With r²SCAN, we obtain for Al5B2P2As5 (R3m) (+1% biaxial strain in the (0001) plane) a harmonic average of the effective mass of holes over crystal directions of 0.304 m_0, a strain energy of 2.224 meV per atom and an average in-plane normal stress (+ tensile, − compressive) of 1.799 GPa. With HSE, we obtain for Pd4LiAg2 (No. 71) a calculated band gap of 0.0 eV. Calculations on Ga3Se2S (No. 156) (+0.75% (0001) biaxial strain) with TASK (remark: doubtful: the cell may not be fully relaxed) yield a harmonic average of the effective mass of holes over crystal directions of 0.499 m_0. With HSE03, we obtain for LuGaO3 (Imma) a calculated lowest direct band-gap energy E_dir of 5.106 eV. With optB88-vdW, we obtain for Mn6NiBi2 (P-62m) (-2% biaxial strain in the (10-10) plane) (remark: doubtful) a degree of spin polarisation around EF of 28.54 %. Calculations on Al4W5 (P-3m1) with PET-OMAD-S (machine-learned potential) (remark: without LO-TO splitting) yield a highest optical phonon frequency at Γ of 363 1/cm. With GGA-PBEsol, we obtain for Cd3N (P-6m2) a cell volume per atom of 17 A^3/atom. With HSE, we obtain for Ti4Mn2Rh4Au2Al3Ga (No. 42) (-1.5% axial strain in the [010] direction) a DOS near EF (about ±0.4 eV) of 0.266 states/eV per atom.